1. WSeTe, sheet, -2% biaxial strain in its plane: DFT (PBEsol) lowest Γ-point phonon frequency excluding acoustic modes (imaginary reported as negative) 139.8 cm^-1
2. L12 Co3Pd: EAM (force field) lowest Γ-point phonon frequency excluding acoustic modes (imaginary reported as negative) 163.4 cm^-1
3. TaSi in Cmmm: DFT (PBE) lowest Γ-point phonon frequency excluding acoustic modes (imaginary reported as negative) -97.92 cm^-1
4. AlSnTe2 in P4/mmm: PET-OMat-S (machine-learned potential) lowest Γ-point phonon frequency excluding acoustic modes (imaginary reported as negative) 41.80 cm^-1
5. anti-CdI2-type Ti2O in P-3m1: PET-OMAD-S (machine-learned potential) lowest Γ-point phonon frequency excluding acoustic modes (imaginary reported as negative) 178.6 cm^-1
6. Ca3PF3 in Pm-3m: SevenNet-0 (machine-learned potential) lowest Γ-point phonon frequency excluding acoustic modes (imaginary reported as negative) -96.59 cm^-1
7. B20 CoSi, +1.5% biaxial strain in the (111) plane: DFT (PBE) lowest Γ-point phonon frequency excluding acoustic modes (imaginary reported as negative) 175.0 cm^-1
8. PbTlI3 in Pm-3m: DFT (PBE) lowest Γ-point phonon frequency excluding acoustic modes (imaginary reported as negative) -37.79 cm^-1, extraordinary minus ordinary refractive index 0.000
9. hcp Pd in P63/mmc, -2% biaxial strain in the (10-10) plane: DFT (PBEsol) lowest Γ-point phonon frequency excluding acoustic modes (imaginary reported as negative) 69.07 cm^-1
10. AlGaCu2O4 in P-3m1: DFT (PBEsol) lowest Γ-point phonon frequency excluding acoustic modes (imaginary reported as negative) 60.93 cm^-1, ⟨ε∞⟩ 5.787, direction-averaged n(0) 2.406, extraordinary minus ordinary refractive index -0.320
11. Zn4ScNaN4 in P2/m: DFT (PBEsol) lowest Γ-point phonon frequency excluding acoustic modes (imaginary reported as negative) -78.49 cm^-1
12. Bi2O3 in P-3m1, at 1.5 GPa: PET-OMAD-S (machine-learned potential) lowest Γ-point phonon frequency excluding acoustic modes (imaginary reported as negative) 64.34 cm^-1
13. PdCo3Si8 in Pmmm: PET-OMat-S (machine-learned potential) lowest Γ-point phonon frequency excluding acoustic modes (imaginary reported as negative) 94.86 cm^-1
14. AlBiZnS4 in I-4: PET-MAD-S 1.6+D3(BJ) (machine-learned potential) lowest Γ-point phonon frequency excluding acoustic modes (imaginary reported as negative) 62.91 cm^-1
15. YScAl2N4 in P2/m, -0.5% biaxial strain in the (001) plane: DFT-LDA lowest Γ-point phonon frequency excluding acoustic modes (imaginary reported as negative) 127.9 cm^-1
16. TiGeO4 in F-43m, on the lattice of SiGeO4: MACE-MPA-0 (machine-learned potential) lowest Γ-point phonon frequency excluding acoustic modes (imaginary reported as negative) -290.2 cm^-1
17. AlGaCu in F-43m: SevenNet-l3i5 (machine-learned potential) lowest Γ-point phonon frequency excluding acoustic modes (imaginary reported as negative) 160.5 cm^-1
18. Hg5Cd3S8 in P3m1: Stillinger-Weber (force field) lowest Γ-point phonon frequency excluding acoustic modes (imaginary reported as negative) 24.07 cm^-1
19. NbFeBa2O6 in Pmm2: PET-OMat-S (machine-learned potential) lowest Γ-point phonon frequency excluding acoustic modes (imaginary reported as negative) -94.48 cm^-1
20. ZnCdSe2 in P3m1, on the lattice of CdZnS2: DFT (PBE) lowest Γ-point phonon frequency excluding acoustic modes (imaginary reported as negative) 17.89 cm^-1
21. SnSi3 in R-3m, on the lattice of GeSi3: DFT-LDA lowest Γ-point phonon frequency excluding acoustic modes (imaginary reported as negative) -98.62 cm^-1
22. ScAuSe2 in P3m1, -1.2% biaxial strain in the (11-20) plane: PET-OMAD-S (machine-learned potential) lowest Γ-point phonon frequency excluding acoustic modes (imaginary reported as negative) 63.59 cm^-1
23. TaAlCa2O6 in P4/mmm: SevenNet-l3i5 (machine-learned potential) lowest Γ-point phonon frequency excluding acoustic modes (imaginary reported as negative) -60.00 cm^-1
24. PdCo in P-6m2: EAM (force field) lowest Γ-point phonon frequency excluding acoustic modes (imaginary reported as negative) 117.6 cm^-1